Simulation summary

| compound | space group | system | theory | remark | result |
|---|---|---|---|---|---|
| amorphous mixed oxide of indium, gallium and zinc in the atomic proportions 1:4:1 | - | O atom (bonded to 1 In and 2 Ga at 1.82 to 2.15 Å), defect-free quenched configuration #3 | HSE06 on r²SCAN geometries | such values missed their lab check; a learned potential made the glass | quadrupole coupling C_Q of ¹⁷O 4.88 MHz |
| gas-phase ligand-exchange reaction AlH(CH₃)₂ + SiF₄ → AlH(CH₃)F + SiF₃CH₃ | - | - | ωB97M-V//ωB97X-D3(BJ) | not checked against measurements | reaction enthalpy at 298 K -69.3 kJ/mol; Gibbs energy of reaction at 100 °C and 1 bar -72.2 kJ/mol; Gibbs energy of reaction at 200 °C and 1 bar -73.4 kJ/mol; Gibbs energy of reaction at 300 °C and 1 bar -74.5 kJ/mol; Gibbs energy of reaction at 400 °C and 1 bar -75.8 kJ/mol |
| HfF₄(100) with an extra HfF₄ formula unit | - | reaction Hf* + 4 F* + 4 HCOOH(g) → Hf(HCOO)4(g) + 4 HF(g) at the added Hf atom (originally bonded to 6 F), in-plane supercell area: 1.52 nm2 | r²SCAN+rVV10 | this method missed its lab check on which materials etch | overall reaction energy per atom removed 2.71 eV |
| cubic intermetallic IrAl | No. 221 | Br bound to the Al vacancy, bromine with 8 Ir and 6 Al in its coordination shell | PBEsol on rescaled r²SCAN geometries | not checked against measurements; the real crystal is probably full of vacancies, unlike this ideal one; the small cell strains the interstitial, raising its energy | binding energy of interstitial Br to the vacancy (positive if they attract, without zero-point energy) 5.71 eV; binding energy of interstitial Br to the vacancy (positive if they attract, with zero-point energy from r2SCAN) 5.73 eV |
| LiNbO3-type lithium tantalate | - | Nb dopant on a Ta site | DD-RSH-CAM | a further charge may be stable | highest stable charge 4 e; lowest stable charge -2 e |
| isolated slab with 6 metal-atom layers built from bulk P21/c Hf₀.₅Zr₀.₅O₂ in the (-111) orientation | - | alternating Hf/Zr cation planes, unpassivated, 2 Ga_Hf + 1 V_O per 44 Å² surface cell, dopants in the top cation layer | PBEsol on r²SCAN+rVV10 geometries | the same calculation in r2SCAN+rVV10 missed its lab check | segregation energy from the film's middle (negative if favorable) -0.757 eV per Ga |
| zinc-blende GeSi | - | Ir dopant on a Ge site, ordered structure, neutral charge state with 1 unpaired electron | r²SCAN | - | distance from Ir to Si (the 3 nearest Si) 2.31 Å; stretching force constant between Ir and Si (the 3 nearest Si) 10.9 eV/Å²; distance from Ir to Si (the 4th nearest Si) 2.33 Å; stretching force constant between Ir and Si (the 4th nearest Si) 10.2 eV/Å² |
| bare IrO2(110) | - | etch step *OH + *OH → *O + H2O(g) (H2O forming from OH and a neighbouring OH; once the site has reacted with 2 HF), 1.20 nm² cell | transition-state theory on r²SCAN+rVV10 | not checked against measurements; the initial surface may have a lower form; the products lie above the transition state | log10 of the rate constant of crossing the barrier in s⁻¹ (25 °C) -29.4; log10 of the rate constant of crossing the barrier in s⁻¹ (250 °C) -10.7; log10 of the rate constant of crossing the barrier in s⁻¹ (600 °C) -0.8 |
| amorphous In-Zn oxide (In:Zn = 1:5) | - | O atom (bonded to 4 Zn; 3.04 Å from the defect) at an O vacancy holding one H (charge +1; as H on metal; the missing O was bonded to 4 Zn; nearest metals Zn at 1.9 Å, Zn at 2.0 Å, Zn at 2.2 Å, Zn at 2.3 Å and Zn at 2.7 Å) | r²SCAN | not checked against measurements; a learned potential made the glass; without the cell's charged background, about 0.2 eV higher per unit of positive charge; with the core hole its sign may differ | initial-state O 1s binding-energy shift (relative to its element's mean in the defect-free film) 0.16 eV; initial-state O 1s binding-energy shift (relative to the same atom without the defect) 0.16 eV |
| amorphous SrTiO3 | - | reaction Sr-O + NH3 → Sr-NH2 + H-O of one molecule with one Sr-O bond, at one 2.54 Å bond picked for a low transition state, with the attacked Sr bonded to 6 O, and the leaving O to 1 Ti and 3 Sr at angles of 98°, 109° and 133° to the bond | r²SCAN+rVV10 | a learned potential made the glass; the attacked bond doesn't fully break | calculated gap of the cell at Γ (at the transition state) 3.40 eV; calculated gap of the cell at Γ (in the product) 3.32 eV |
| cubic WN (tungsten mononitride) | No. 221 | Rh interstitial | r²SCAN | - | Bader charge of Rh 0.91 e; magnetic moment of Rh 0 μB; relaxation volume 10.3 Å³; shortest Rh-N distance 2.07 Å |
| cubic CdTe (cadmium telluride) | No. 216 | shear plane (110), shear direction [1-10], remaining stresses zero | RPBE | past the first instability in r2SCAN | true shear stress (at 49% shear strain) 2.93 GPa; true shear stress (at 52.5% shear strain) 3.08 GPa; true shear stress (at 56% shear strain) 3.14 GPa; true shear stress (at 59.5% shear strain) 3.05 GPa |
| In₂O₃ in the amorphous state | - | In atom (bonded to 5 O at 2.12 to 2.20 Å), defect-free quenched configuration #7 | HSE06 on r²SCAN geometries | such values missed their lab check, which had only other elements; a learned potential made the glass | quadrupole coupling C_Q of ¹¹⁵In 309 MHz |
| substitutional magnesium (Mg_Ga) near the interface in an amorphous HfO₂-on-InGaZnO₄ stack, both layers amorphous | - | d_int = 3.1 Å (in a-InGaZnO₄, from interface #1) | HISS | one site in one model; a metastable level in HSE06; involves a charge at which the stack's own anions bond to each other; the same calculation in HSE06 missed its lab check | transition level above valence band of amorphous InGaZnO4 (+1/0) 2.37 eV |
| a-SiO₂ (1 OH per 6 Si, Si₃₆O₇₅H₆ supercell) | - | one Cl2 molecule, at the migration bottleneck of one glass model, centred 0.73 Å from the nearest atom before gas insertion, tightest contact 2.31 Å from guest Cl to host H | r²SCAN+rVV10 | not checked against measurements; the glass is a bond-switching model | barrier to permeation (highest point of the easiest path through the glass, relative to the free gas) 0.88 eV; barrier to diffusion (highest point of the easiest path through the glass, relative to the lowest site) 1.33 eV; zero-point correction to the barrier to permeation 0.03 eV |
| amorphous GaZnO_x (Ga/Zn = 5/1) | - | Ga atom (neighbours O at 1.82, 1.83, 1.86 and 1.89 Å; nearest metal Ga at 2.90 Å; 4.24 Å from the defect) at an O vacancy with one H 2.5 Å away (charge 0; as H on metal; the missing O was bonded to 2 Ga and 1 Zn; the metals nearest to the vacant site are Ga at 1.7 Å, Ga at 1.8 Å, Zn at 2.4 Å, Ga at 2.9 Å and Ga at 3.1 Å) | r²SCAN | not checked against measurements; a learned potential made the glass; this method's Ga and In couplings were 30 to 70% too small in two measured radicals; the isotropic part lacks core polarization; this form is never the stable one in HSE06 | isotropic ⁶⁹Ga hyperfine coupling 23.7 MHz; principal ⁶⁹Ga hyperfine value (smallest in size) 21.6 MHz; principal ⁶⁹Ga hyperfine value (middle in size) 22.3 MHz; principal ⁶⁹Ga hyperfine value (largest in size) 27.2 MHz |